## tetragonal Ta$_2$Mo (No. 139), (110) surface plane, film thickness 6.8 Å
DFT-PBEsol results
WF: 4.76 eV

## monoclinic Sn$_6$AsTe$_3$S$_2$ (No. 12), (010) surface plane, film thickness 6.4 Å
DFT-r2SCAN results
specific surface energy: 0.33 J/m^2